In$_5$NP$_2$As$_2$ [No. 8], neutral In self-interstitial (In$_\text{i}$), 30-atom cell, from the pure elements by r2SCAN meta-GGA -> defect formation energy 2.37 eV
Ti$_3$TaWC$_5$ [No. 160], neutral vacancy on the C sublattice (V$_\text{C}$) (site 4 of 5), 40-atom cell, from the pure elements by PET-OMat-S (machine-learned potential) -> defect formation energy -0.07 eV
FeIrB [No. 43], neutral vacancy on the B sublattice (V$_\text{B}$), 24-atom cell, from the pure elements by r2SCAN meta-GGA -> defect formation energy 1.51 eV
BaLaTi$_2$O$_6$ [No. 123], neutral vacancy on the O sublattice (V$_\text{O}$) (site 2 of 3), 30-atom cell, from the pure elements by HSE06 hybrid DFT (remark: doubtful: it includes the strain energy of another functional's geometry) -> defect formation energy 5.70 eV
GeSi$_7$ [No. 115], neutral vacancy on the Ge sublattice (V$_\text{Ge}$), 64-atom cell, Ge-rich by optB88-vdW (remark: doubtful: it includes the strain energy of another functional's geometry) -> defect formation energy 3.02 eV
In$_7$GaSe$_8$ [No. 156], neutral In-on-Se antisite defect (In$_\text{Se}$) (site 7 of 8), 48-atom cell, from the pure elements by r²SCAN+D3(BJ) (remark: doubtful) -> defect formation energy 3.33 eV
Cd5B3O9Cl [Cm], neutral B vacancy (site 1 of 2), 36-atom cell, from the pure elements by MACE-MPA-0+D3(BJ) (machine-learned potential) -> defect formation energy 8.87 eV
HfZrV$_4$ [No. 216], neutral vanadium-on-Zr antisite defect, 24-atom cell, from the pure elements by DFT (PBEsol) -> defect formation energy 0.37 eV
Zr$_3$In [No. 194], neutral In-on-Zr antisite defect (In$_\text{Zr}$) (site 2 of 2), 32-atom cell, Zr-rich by r2SCAN meta-GGA -> defect formation energy 1.16 eV
HfAgZn [I4mm], neutral H interstitial, 27-atom cell, from the pure elements by PET-OMat-S (machine-learned potential) -> defect formation energy -0.29 eV
CaMg$_6$Y [No. 123], neutral Y-on-Mg antisite defect (Y$_\text{Mg}$) (site 2 of 2), 32-atom cell, from the pure elements by HSE06 hybrid DFT (remark: doubtful: it includes the strain energy of another functional's geometry) -> defect formation energy 0.29 eV
K$_2$IrF$_6$ (potassium hexafluoroiridate(IV)) [No. 164], neutral F self-interstitial (F$_\text{i}$), 27-atom cell, from the pure elements by HSE06 hybrid DFT (remark: doubtful: it includes the strain energy of another functional's geometry) -> defect formation energy -0.19 eV
Ga$_2$AlAsSb$_2$ [No. 6], neutral vacancy on the Al sublattice (V$_\text{Al}$) (next to 1 As and 3 Sb), 24-atom cell, from the pure elements by r2SCAN meta-GGA (remark: doubtful) -> defect formation energy 2.58 eV
Ca$_3$Cu$_2$Zn$_2$P$_4$ [No. 164], neutral interstitial H (H$_\text{i}$), 44-atom cell, from the pure elements by DFT (PBEsol) (remark: doubtful) -> defect formation energy 0.40 eV
BaCaMgAu$_2$ [No. 119], neutral vacancy on the Ca sublattice (V$_\text{Ca}$), 25-atom cell, from the pure elements by SevenNet-0 (machine-learned potential) -> defect formation energy 1.23 eV
Ge$_7$S$_2$Se$_2$Te$_3$ [No. 8], neutral interstitial Cu (Cu$_\text{i}$), 56-atom cell, from the pure elements by DFT-LDA (remark: doubtful: it includes the strain energy of another functional's geometry) -> defect formation energy 1.32 eV
Cu$_8$In$_3$Sn [No. 8], neutral vacancy on the Cu sublattice (V$_\text{Cu}$) (site 4 of 4), 36-atom cell, from the pure elements by SG4 (remark: doubtful: it includes the strain energy of another functional's geometry) -> defect formation energy 0.99 eV
NbMoS$_2$Se$_2$ [No. 44], neutral vacancy on the Nb sublattice (V$_\text{Nb}$) (next to 4 S and 2 Se), 24-atom cell, from the pure elements by SG4 (remark: doubtful: it includes the strain energy of another functional's geometry) -> defect formation energy 5.47 eV
Pd$_5$Ag$_2$Bi [No. 12], neutral Bi-on-Ag antisite defect (Bi$_\text{Ag}$), 32-atom cell, from the pure elements by PET-OMat-S (machine-learned potential) -> defect formation energy -0.50 eV
CaPb$_4$S$_5$ [No. 87], neutral Ca-on-Pb antisite defect (Ca$_\text{Pb}$), 40-atom cell, from the pure elements by vdW-DF3-opt1 (remark: doubtful: it includes the strain energy of another functional's geometry) -> defect formation energy -3.30 eV
Y$_6$GaTe$_5$ [No. 12], neutral vacancy on the Te sublattice (V$_\text{Te}$) (site 2 of 3), 36-atom cell, from the pure elements by mBEEF (remark: doubtful: it includes the strain energy of another functional's geometry) -> defect formation energy 3.79 eV
LaAu4AgGa2 [R-3m], neutral La interstitial, 32-atom cell, from the pure elements by r2SCAN meta-GGA (remark: doubtful) -> defect formation energy 1.37 eV
YSc$_4$InN$_6$ [No. 156], neutral vacancy on the N sublattice (V$_\text{N}$) (site 1 of 6), 36-atom cell, from the pure elements by HSE06 hybrid DFT (remark: doubtful: it includes the strain energy of another functional's geometry) -> defect formation energy 3.71 eV
Pt$_5$NiGe$_3$ [No. 8], neutral vacancy on the Ge sublattice (V$_\text{Ge}$) (next to 2 Ni and 7 Pt), 27-atom cell, from the pure elements by HSE06 hybrid DFT (remark: doubtful: it includes the strain energy of another functional's geometry) -> defect formation energy 3.12 eV
Pd$_6$CuGa [No. 123], neutral interstitial N (N$_\text{i}$), 32-atom cell, from the pure elements by HSE06 hybrid DFT (remark: doubtful: it includes the strain energy of another functional's geometry) -> defect formation energy 2.12 eV
Zr$_3$Pd$_4$Ge$_2$Si$_2$ [No. 12], neutral vacancy on the Zr sublattice (V$_\text{Zr}$) (6-fold site), 33-atom cell, from the pure elements by DFT (PBEsol) -> defect formation energy 3.14 eV
Cd$_4$OF$_6$ [No. 137], neutral Cd self-interstitial (Cd$_\text{i}$), 44-atom cell, from the pure elements by MS-B86bl (remark: doubtful: it includes the strain energy of another functional's geometry) -> defect formation energy 2.85 eV
V$_{12}$Al$_3$Ge [No. 47], neutral vanadium-on-Al antisite defect (site 2 of 2), 32-atom cell, from the pure elements by DFT (PBEsol) -> defect formation energy 0.25 eV
NbV2 [Fd-3m], neutral Nb vacancy, 24-atom cell, Nb-rich by DFT (PBEsol) -> defect formation energy 5.48 eV
rutile ruthenium oxide, neutral vacancy on the O sublattice (V$_\text{O}$), 24-atom cell, O-rich by DFT (PBEsol) -> defect formation energy 3.84 eV
Hf$_2$TiVO$_8$ [No. 47], neutral Ti-on-Hf antisite defect (Ti$_\text{Hf}$) (site 2 of 2), 36-atom cell, from the pure elements by r²SCAN+rVV10 -> defect formation energy 1.33 eV
Sr$_8$ZnBi$_5$ [No. 82], neutral interstitial H (H$_\text{i}$), 28-atom cell, from the pure elements by r²SCAN+SOC (remark: doubtful: it includes the strain energy of another functional's geometry) -> defect formation energy -0.69 eV